When Ti on Y's site in cubic Y2O3 (Ia-3) (charge +2, spin 1/2, on the Y site with 6 O at a mean 2.28 Å, about C1 symmetry, nucleus: Y with 6 O at 2.21 to 2.40 Å, 2.25 Å from the atom with the most spin) is calculated with DFT-HSE06 (remark: the isotropic part lacks core polarization), the ⁸⁹Y HFC principal value (smallest in magnitude) is 8.18 MHz, the yttrium-89 principal hyperfine coupling of intermediate magnitude is 8.35 MHz and the largest-magnitude principal component of A(⁸⁹Y) is 8.72 MHz.
We ran DFT (LDA) on polar orthorhombic (Pca21) Hf0.5Zr0.5O2 with La on 6.25% of the cation sites and P on 6.25% of the cation sites (zero stress, one Hf14Zr14La2P2O64 SQS supercell, coherent switching path through the t-phase) (remark: not checked against measurements; the polar phase is strongly distorted; a more distorted form of the stress-free polar phase is lower) and found that its total energy change on polarization reversal with the dopant configuration frozen is -7.6 meV per formula unit and its spontaneous polarization P_s (half the switched charge along c) is 36.3 μC cm⁻².
We ran r²SCAN+rVV10 on r²SCAN geometries on (110) cleavage of TaAl3 (I4/mmm, no. 139) (D022 structure, with a stepped cut in a cell of 5.42 × 8.50 Å) (remark: not checked against measurements) and found that its relaxed W_sep (two-surface total, lowest-energy r2SCAN geometry found) is 4.48 J m-2.
When a Zn atom (bonded to 4 O; 2.74 Å from the defect) at an O vacancy holding one H (charge -1; as H on metal; the missing O was bonded to 2 In and 2 Zn; nearest metals Zn at 1.9 Å, In at 2.1 Å, In at 2.3 Å, Zn at 2.7 Å and Zn at 3.2 Å) in a-InZnO (In:Zn = 1:2) is calculated with DFT-r2SCAN (remark: such values missed their lab check; a learned potential made the glass; it may ionize in a larger cell; metals trap two of the electrons, and in HSE06 such forms are almost never as stable as charge +1), the QCC C_Q for Zn-67 is 23.2 MHz and the EFG tensor asymmetry is 0.32.
We ran HSE06 on r²SCAN geometries on interstitial W in amorphous Ta3N5 (charge state +6, averaged over cells) (remark: not checked against measurements; a learned potential made the glass; a saddle is unconfirmed; a lower path may be missing; the glass settles at the lowest site, which raises the barrier) and found that its activation barrier for moving 10 Å from the ground-state site is 8.22 eV.
We ran PBEsol on rescaled r²SCAN geometries on He diffusing interstitially in VSi2 (P6_222, no. 180) (remark: not checked against measurements; reaching this path from the most stable site may cost more) and found that its 3D migration energy barrier E_m without zero-point correction is 0.34 eV and its E_m for 3D diffusion (incl. r2SCAN ZPE) is 0.31 eV.
When an N atom (in C2H6N; bonded to 2 C, and to Hf of the surface; N-C 1.47 Å, N-surface Hf 2.14 Å) of the adsorbed product of the step Hf(NMe2)3* → Hf(NMe2)2* + NMe2* (earlier: Hf(NMe2)4 dissociates at its bond to NMe2) on HfO2(-111) (monoclinic, clean surface) (coverage = 0.76/nm2) is calculated with r²SCAN on r²SCAN+rVV10 geometries (remark: the product may have lower forms), the ground-state partial charge on N from Bader analysis is -1.29 e, the Bader charge on core-ionised N, counting the hole's positive charge is -1.21 e and the ΔN_Bader of the adsorbate (core-hole state minus ground state, overestimates charge transfer) is 0.27.
When the band of the O-H stretch of weakly hydrogen-bonded OH bonded to Si (2 modes per cell) at the reacting site after the step In-O-H* + HfCl4 → In-O-HfCl3* + HCl (earlier: InMe3 binds at O-H and loses Me as CH4, then H2O replaces the grafted group's Me with OH, releasing CH4 (twice)) on hydroxylated α-cristobalite SiO2(101) (single silanols, 4.9 OH/nm²) (lateral cell size 1.6 nm²) is calculated with DFT-PBEsol (remark: not checked against measurements; another conformer than in r2SCAN+rVV10; the product may have lower forms; rough, from few k-points), the infrared band strength per cell, summed over the two in-plane axes is 870 km/mol.